Calculated properties

[PBE] Ag10P2S8I3Cl (space group Cm): mean distance from Cl to its 3 nearest neighbours = 2.692 Å, mean distance from I to its 3 nearest neighbours = 2.874 Å
[PBEsol] ScInN2 (space group P4/mmm), neutral N vacancy (next to 4 In and 2 Sc), 32-atom cell, from the pure elements: formation energy = 1.8 eV